Simulation summary

Sn2Ge2STe3 (R3m) (+1.5% equibiaxial strain in (0001)) was studied in DFT-LDA, where its volume per atom equals 26.8 Å³ per atom.
NbCrCo (Imma) (under 3 GPa) was studied in DFT (PBEsol), where its volume per atom equals 12.7 Å³ per atom.
Pb5Hg2S6Se (Imm2) was studied in r2SCAN meta-GGA, where its volume per atom equals 33.2 Å³ per atom.
Within r2SCAN+D3(BJ), Zr2SSeTe2 (P3m1) (uniaxially strained by +0.8% along [11-20]) is found to have a volume per atom of 27.4 Å³ per atom.